* ordered Ge0.5Si0.5O2 (Cmmm, #65), biaxial ε∥ = +0.5%, (100) plane: HSE06@PBE calculated VBM–CBM gap 4.48 eV
* C14 Mn2Ti, biaxial ε∥ = +1%, (0001) plane: revPBE calculated VBM–CBM gap 0.00 eV